DFT results

| crystal | case | functional | remark | result |
|---|---|---|---|---|
| Ge dangling bond (backed by two Ge and one Si) with added SH near the interface of SiO2 on relaxed Si0.25Ge0.75(001) | 0.5 Å into the Si0.25Ge0.75 from interface 2 | HISS | one site in one model; the site was built around H, so may be tight; a lower structure may be missing; its depth differs with its charge; not checked against measurements | energy released on binding a free SH radical (positive if bound), charge 0 throughout 2.43 eV; Eb (positive = bound) vs. free SH radical, EF = E_VBM of Si₀.₂₅Ge₀.₇₅ 2.43 eV; E_bind (gas-phase SH radical reference, >0 = bound), EF at midgap of Si₀.₂₅Ge₀.₇₅ 2.17 eV; SH binding energy (positive = bound), free-radical reference, Fermi level at the bottom of the Si₀.₂₅Ge₀.₇₅ conduction band 1.62 eV |
| three-N-backbonded Ga dangling bond plus SH near the interface between Si₃N₄ and the polar faces of GaN | 0.6 Å into the GaN from interface 1, the Ga face, (0001), of GaN against Si3N4 | HISS | one site in one model; the site was built around H, so may be tight; a lower structure may be missing; not checked against measurements | energy released on binding a free SH radical (positive if bound), charge 0 throughout 1.54 eV; E_bind (gas-phase SH radical reference, >0 = bound), EF at midgap of GaN 0.56 eV; SH binding energy (positive = bound), free-radical reference, Fermi level at the bottom of the GaN conduction band 1.14 eV |